Calculated properties

Li2CaHfF8 [I-4], neutral H interstitial, 24-atom cell / DFT-r2SCAN / calculated widest gap near the Fermi level: 3.961 eV / calculated gap between filled and empty levels: 3.961 eV
LuSc5Hf2N8 [Immm] / DFT-PBEsol / volume: 11 Å³/atom
Zn<sub>4</sub>SSe<sub>3</sub> [P-43m, No. 215], neutral zinc vacancy (V<sub>Zn</sub>), 32 atoms per supercell / DFT-r2SCAN (remark: doubtful: the moment doesn't fit the electron count, so bands are partly filled on this k-mesh) / net spin moment of the cell: 0.889 μB / largest spin moment on one atom: 0.133 μB
In4NPAs2 [P-42m] / DFT (LDA) / density of states within about 0.4 eV of the Fermi level: 0.162 states/eV per atom